First-principles data

- Ta2W5 in C2/m, +3% biaxial strain in the (001) plane: DFT-PBEsol average volume per atom 17 A^3/atom